r2SCAN+rVV10 gives Ba2IrPtGa2 in P4mm a net moment of 0.00 μB/atom.

r2SCAN gives SrCa$_2$Pd in Cmcm a net moment of 0.00 μB/atom.

r2SCAN gives BaTm$_2$O$_4$ in Pnma (remark: 4f moments left out) a net moment of 0.00 μB/atom.

r2SCAN gives CePdBi$_2$ in P4/nmm a net moment of 0.00 μB/atom.

r2SCAN predicts that α-rhombohedral boron has a net moment of 0.00 μB/atom.

r2SCAN+rVV10 predicts that TiPtIn in F$\bar{4}$3m has a net moment of 0.33 μB/atom.

PBE gives NiRhAl2 in Fm-3m a net moment of 0.00 μB/atom.

r2SCAN predicts that LaRuGaGe$_2$ in Imm2 has a net moment of 0.00 μB/atom.